{"compound": "H6 K1 Mg1 Rh1", "space_group": "F-43m, cubic", "method": "hybrid DFT (HSE06)", "calculated band gap [eV]": 4.23}